Computed values

cubic LaPd₄Bi (space group F4̄3m) was studied in r²SCAN, where its Bi 6s PDOS per atom integrated over occupied states equals 1.7, its band center ε_6s − EF of occupied Bi states equals -11.05 eV, its Bi 6p PDOS per atom integrated over occupied states equals 3.1 and its band center ε_6p − EF of occupied Bi states equals -3.30 eV.
Within r2SCAN+rVV10, monoclinic Ta₆TeSe₂ (space group C2/m) is found to have a Se 4p PDOS per atom integrated over occupied states of 4.4 and a band center ε_4p − EF of occupied Se states of -5.08 eV.
Within r2SCAN+rVV10, triclinic C₁₀H₁₀N₂O₃ (space group P1̄) is found to have a N 2p PDOS per atom integrated over occupied states of 3.8 and an occupied N 2p band centre relative to the VBM of -6.04 eV.
monoclinic Ba₄PbTeBr₂ (space group P2/m) was studied in r2SCAN+rVV10, where its Ba 5p PDOS per atom integrated over occupied states equals 6.0, its band center ε_5p − EF of occupied Ba states equals -14.50 eV, its Pb 6s PDOS per atom integrated over occupied states equals 1.8, its band center ε_6s − EF of occupied Pb states equals -7.61 eV, its Pb 6p PDOS per atom integrated over occupied states equals 4.5 and its band center ε_6p − EF of occupied Pb states equals -0.65 eV.
hexagonal ScNi₂Ge (space group P6₃/mmc) was studied in r²SCAN, where its Ge 4p PDOS per atom integrated over occupied states equals 3.3 and its band center ε_4p − EF of occupied Ge states equals -3.68 eV.
hexagonal Eu(OH)Cl (space group P6₃mc) was studied in r²SCAN, where its H 1s PDOS per atom integrated over occupied states equals 0.3, its occupied H 1s band centre relative to the VBM equals -9.08 eV, its Cl 3p PDOS per atom integrated over occupied states equals 5.4 and its occupied Cl 3p band centre relative to the VBM equals -6.02 eV.
Within r²SCAN, rhombohedral Ba₂Pd₆CuP (space group R3̄m) is found to have a P 3p PDOS per atom integrated over occupied states of 3.6 and a band center ε_3p − EF of occupied P states of -4.59 eV.
Within r²SCAN, triclinic KH₂C₁₀O₈S₄ (space group P1̄) is found to have an O 2p PDOS per atom integrated over occupied states of 4.6, a band center ε_2p − EF of occupied O states of -4.54 eV, a S 3p PDOS per atom integrated over occupied states of 3.5 and a band center ε_3p − EF of occupied S states of -5.03 eV.
monoclinic Cu₃Ga₄ (space group C2/m) was studied in r²SCAN, where its Cu 3d PDOS per atom integrated over occupied states equals 9.7, its band center ε_3d − EF of occupied Cu states equals -3.77 eV, its Ga 4s PDOS per atom integrated over occupied states equals 1.2, its band center ε_4s − EF of occupied Ga states equals -6.24 eV, its Ga 4p PDOS per atom integrated over occupied states equals 2.2 and its band center ε_4p − EF of occupied Ga states equals -3.77 eV.
tetragonal LaCeZn₂As₂O₂ (space group P4mm) was studied in r²SCAN, where its As 4p PDOS per atom integrated over occupied states equals 4.4, its band center ε_4p − EF of occupied As states equals -3.56 eV, its O 2p PDOS per atom integrated over occupied states equals 4.7 and its band center ε_2p − EF of occupied O states equals -4.93 eV.
Within r²SCAN, orthorhombic Bi₃InO₇ (space group C222₁) is found to have an In 5p PDOS per atom integrated over occupied states of 0.7, an occupied In 5p band centre relative to the VBM of -3.92 eV, an O 2p PDOS per atom integrated over occupied states of 4.9 and an occupied O 2p band centre relative to the VBM of -3.06 eV.
rhombohedral Tl₃Ce₃InS₈ (space group R3̄m) was studied in r2SCAN+rVV10, where its In 5s PDOS per atom integrated over occupied states equals 0.9, its band center ε_5s − EF of occupied In states equals -6.39 eV, its In 5p PDOS per atom integrated over occupied states equals 1.5, its S 3p PDOS per atom integrated over occupied states equals 4.6 and its band center ε_3p − EF of occupied S states equals -2.57 eV.